ScCoSn$_{4}$ (No. 69), Rh$_{\mathrm{Co}}$ defect, 1/4 substitution by optB88-vdW → density of states within about 0.4 eV of the Fermi energy 0.540 states/eV per atom